Computed values

Within DFT (PBE), an indium atom occupying a silicon lattice site (site 4 of 7) in monoclinic W₄GeSi₇ (space group #6) (with 7.14% indium) is found to have a lattice constant a of 4.632 Å, a lattice constant b of 4.620 Å, a lattice constant c of 8.011 Å, a mean distance from the doped site to its 10 nearest neighbours of 2.744 Å and a change in volume per atom of 2.813 %.

Within DFT (PBE), orthorhombic PdNiGeSi (space group #31) is found to have a lattice constant a of 3.361 Å, a lattice constant b of 5.708 Å, a lattice constant c of 6.028 Å, a density of 7.632 g/cm³, a mean distance to the nearest neighbour of 2.406 Å and a shortest distance between two atoms of 2.357 Å.

Within DFT (PBEsol), a manganese atom occupying an aluminum lattice site (site 2 of 2) in trigonal InGa₃Al₂N₆ (space group #156) (site fraction 1/6) is found to have a lattice constant a of 3.227 Å, a lattice constant c of 15.66 Å, a mean distance from the doped site to its 4 nearest neighbours of 1.993 Å and a change in volume per atom of 0.515 %.

orthorhombic Ni₅Au₇AgIn₃ (space group #38) was studied in DFT (PBEsol), where its lattice constant a equals 9.044 Å, its lattice constant b equals 5.622 Å and its lattice constant c equals 9.825 Å.

Within DFT (PBEsol), V substituting for Zr in HfZrMo4 (space group F-43m) (1 in 4) is found to have a lattice constant a of 7.477 Å, a mean distance from the doped site to its 16 nearest neighbours of 3.110 Å and a change in volume per atom of -1.370 %.

monoclinic Bi₃SbTe₆ (space group #6) was studied in PBE+D3(BJ), where its lattice constant a equals 7.535 Å, its lattice constant b equals 4.344 Å, its lattice constant c equals 10.46 Å, its density equals 7.554 g/cm³, its mean distance to the nearest neighbour equals 3.057 Å and its β of the conventional cell equals 103.5 °.

Sc3Ga2AlN6 (space group Cm) was studied in DFT (PBEsol), where its lattice constant a equals 11.65 Å, its lattice constant b equals 3.347 Å, its lattice constant c equals 7.736 Å, its density equals 4.297 g/cm³, its mean distance to the nearest neighbour equals 1.962 Å and its β of the conventional cell equals 99.26 °.

A (100)-oriented film of gallium(III) oxide (~12 Å thick) was studied in DFT (PBE), where its lattice constant a equals 3.088 Å, its lattice constant b equals 5.883 Å, its mean distance to the nearest neighbour equals 1.887 Å and its height between the outermost atoms equals 10.17 Å.

orthorhombic Cs₂LiSbBr₆ (space group #38) was studied in DFT (PBE), where its lattice constant a equals 11.97 Å, its lattice constant b equals 7.930 Å, its lattice constant c equals 7.993 Å, its density equals 3.825 g/cm³, its mean distance to the nearest neighbour equals 2.926 Å and its mean distance from Br to its nearest neighbour equals 2.743 Å.

Within DFT (PBEsol), SnGeSeTe (space group R3m) is found to have a lattice constant a of 4.181 Å and a lattice constant c of 20.89 Å.

Si substituting for Ga in In3GaO6 (space group R3) (1 in 4) was studied in DFT (LDA), where its lattice constant a equals 5.340 Å, its lattice constant c equals 14.04 Å, its mean distance from the doped site to its 6 nearest neighbours equals 1.837 Å and its change in volume per atom equals -0.508 %.

A zinc atom occupying an aluminum lattice site (site 4 of 5) in monoclinic LiCuAl₁₀O₁₆ (space group #10) (site fraction 1/10) was studied in DFT (PBEsol), where its lattice constant a equals 5.663 Å, its lattice constant b equals 5.683 Å, its lattice constant c equals 7.984 Å, its mean distance from the doped site to its 4 nearest neighbours equals 1.937 Å and its change in volume per atom equals 1.135 %.

Within DFT (PBE), Al substituting for Si in Mg2GeSiO6 (space group R3) (1 in 4) is found to have a lattice constant a of 4.924 Å, a lattice constant c of 13.83 Å, a mean distance from the doped site to its 6 nearest neighbours of 1.926 Å and a change in volume per atom of 1.191 %.

Within PBE+D3(BJ), monoclinic ScNbS₄ (space group #10) is found to have a lattice constant a of 5.543 Å, a lattice constant b of 3.485 Å, a lattice constant c of 6.134 Å, a density of 3.729 g/cm³, a mean distance to the nearest neighbour of 2.457 Å and a β of the conventional cell of 90.05 °.

A carbon atom occupying a nitrogen lattice site (site 1 of 4) in trigonal Ga₃AlN₄ (space group #156) (site fraction 1/16) was studied in DFT (LDA), where its lattice constant a equals 3.145 Å, its lattice constant c equals 10.27 Å, its mean distance from the doped site to its 4 nearest neighbours equals 1.944 Å and its change in volume per atom equals 0.973 %.

Within DFT (PBEsol), Sb substituting for Ir in IrO2 (space group P42/mnm) (25% Sb) is found to have a lattice constant a of 4.549 Å, a lattice constant c of 3.177 Å, a mean distance from the doped site to its 6 nearest neighbours of 2.017 Å and a change in volume per atom of 3.809 %.

Within PBE+D3(BJ), an antimony atom occupying a molybdenum lattice site (site 2 of 2) in trigonal TiMo₂NbS₈ (space group #156) (site fraction 1/6) is found to have a lattice constant a of 3.272 Å, a lattice constant c of 23.73 Å, a mean distance from the doped site to its 6 nearest neighbours of 2.610 Å and a change in volume per atom of 2.910 %.

Within DFT (PBEsol), triclinic In₂GaP₃ (space group #1) is found to have a lattice constant a of 4.045 Å, a lattice constant b of 7.033 Å, a lattice constant c of 10.70 Å, a density of 4.616 g/cm³, a mean distance to the nearest neighbour of 2.435 Å and a mean distance from Ga to its 4 nearest neighbours of 2.389 Å.

trigonal HfTiTe₄ (space group #164) was studied in PBE+D3(BJ), where its lattice constant a equals 3.790 Å and its lattice constant c equals 12.93 Å.

Within DFT (PBE), a tin atom occupying an indium lattice site in rhombohedral Fe₂Co₄InSb (space group #166) (site fraction 1/4) is found to have a lattice constant a of 4.245 Å, a lattice constant c of 20.75 Å, a mean distance from the doped site to its 14 nearest neighbours of 2.764 Å and a change in volume per atom of 0.018 %.

tetragonal PtTl₂ (space group #140) was studied in DFT (r2SCAN), where its lattice constant a equals 6.944 Å and its lattice constant c equals 5.619 Å. As measured, it has a = 6.822, c = 5.563 Å (CuAl2 type).

Within DFT (PBEsol), WMo2 (space group Cmcm) is found to have a lattice constant a of 3.140 Å, a lattice constant b of 13.31 Å, a lattice constant c of 4.436 Å, a density of 13.46 g/cm³, a mean distance to the nearest neighbour of 2.716 Å and a shortest distance between two atoms of 2.716 Å.

An arsenic atom occupying an oxygen lattice site (next to 2 Nb and 1 Ta) in orthorhombic TaNbO₅ (space group #31) (site fraction 1/20) was studied in DFT (PBE), where its lattice constant a equals 3.880 Å, its lattice constant b equals 3.880 Å, its lattice constant c equals 14.42 Å, its mean distance from the doped site to its 3 nearest neighbours equals 2.442 Å and its change in volume per atom equals 8.651 %.

Ge substituting for Al in RuAl (space group P4/mmm) (under -2.4% of biaxial strain in the (001) plane, 1 in 16) was studied in DFT (PBEsol), where its lattice constant a equals 2.905 Å, its lattice constant c equals 3.048 Å, its mean distance from the doped site to its 8 nearest neighbours equals 2.532 Å and its change in volume per atom equals -0.050 %.

N substituting for O (site 3 of 4) in CuGaW2O8 (space group P2) (3.12% N) was studied in DFT (r2SCAN), where its lattice constant a equals 4.604 Å, its lattice constant b equals 5.668 Å, its lattice constant c equals 4.919 Å, its mean distance from the doped site to its 3 nearest neighbours equals 1.920 Å and its change in volume per atom equals 0.098 %.

Within DFT (PBE), TiPtSi2 (space group Pmn21) is found to have a lattice constant a of 4.044 Å, a lattice constant b of 5.657 Å, a lattice constant c of 5.110 Å, a density of 8.497 g/cm³, a mean distance to the nearest neighbour of 2.563 Å and a shortest distance between two atoms of 2.540 Å.

Within DFT (PBE), V substituting for Zr in Zr2CrB2 (space group P4/mbm) (1 in 12) (remark: not the ground state) is found to have a lattice constant a of 6.162 Å, a lattice constant c of 3.375 Å, a mean distance from the doped site to its 10 nearest neighbours of 2.526 Å and a change in volume per atom of -2.429 %.

Ni substituting for Pd in FePd (space group R-3m) (25% Ni) was studied in DFT (PBEsol), where its lattice constant a equals 2.626 Å, its lattice constant c equals 12.82 Å, its mean distance from the doped site to its 12 nearest neighbours equals 2.623 Å and its change in volume per atom equals -4.290 %.

Within DFT (PBEsol), hexagonal CaMg₁₄Nb (space group #187) is found to have a lattice constant a of 6.419 Å and a lattice constant c of 10.17 Å.

Within DFT (PBEsol), Zn substituting for B in RbBF4 (space group Cmcm) (1 in 6) is found to have a lattice constant a of 7.699 Å, a lattice constant b of 7.189 Å, a lattice constant c of 7.871 Å, a mean distance from the doped site to its 4 nearest neighbours of 1.811 Å and a change in volume per atom of -0.241 %.

Within DFT (PBE), Ca substituting for Lu in LuF3 (space group P-3m1) (under +1.2% of biaxial strain in the (0001) plane, 1 in 9) is found to have a lattice constant a of 3.919 Å, a lattice constant c of 4.276 Å, a mean distance from the doped site to its 8 nearest neighbours of 2.370 Å and a change in volume per atom of 0.731 %.

Within DFT (PBEsol), GeSi7 (space group Amm2) is found to have a lattice constant a of 3.871 Å, a lattice constant b of 7.734 Å and a lattice constant c of 10.92 Å.